First-principles data

[r²SCAN] KP (P212121): powder d_eff = 2.69 pm/V, d_max for E(2ω) ∥ E(ω) = 3.68 pm/V, Miller's delta = 0.026 pm/V